First-principles data

Task: estimate the DFT (PBEsol) result for HfO4Zr [Pnc2, #30] (remark: doubtful).
Answer: reciprocal of the direction-averaged inverse hole effective mass 2.390 m₀

Q: What does DFT (PBE) give for NaNbO3 [Amm2] (-3% uniaxial strain along [010]) (remark: doubtful)?
A: The reciprocal of the direction-averaged inverse hole effective mass is 1.603 m₀.

Task: estimate the DFT (r2SCAN) result for AgKO [I4/mmm, #139] (+1.5% [110]/[001] shear strain) (remark: doubtful).
Answer: reciprocal of the direction-averaged inverse hole effective mass 3.247 m₀

Q: What does revPBE give for O6Pb2SnZr [Pmm2, #25]?
A: The reciprocal of the direction-averaged inverse hole effective mass is 0.651 m₀.

Task: estimate the DFT-LDA result for orthorhombic O5V2 [Pmmn, #59] ((100) in-plane biaxial strain of -1.5%) (remark: doubtful: it relaxed to a cell whose proportions differ from the given one's by over 8%).
Answer: reciprocal of the direction-averaged inverse hole effective mass 1.690 m₀, total energy per atom referenced to zero strain 3.332 meV per atom and mean in-plane stress σ∥ (positive = tensile) -2.930 GPa

Q: What does DFT (PBE) give for HfLaO6RbZr [Cm, #8]?
A: The reciprocal of the direction-averaged inverse hole effective mass is 1.415 m₀.

Q: What does DFT (PBE) give for Ba2O6SnTi [Fm-3m, #225] (remark: doubtful)?
A: The reciprocal of the direction-averaged inverse hole effective mass is 1.113 m₀.

Task: estimate the PBEsol+D3 result for SSeZn2 [P3m1, #156] ((0001) in-plane biaxial strain of +0.75%).
Answer: reciprocal of the direction-averaged inverse hole effective mass 0.336 m₀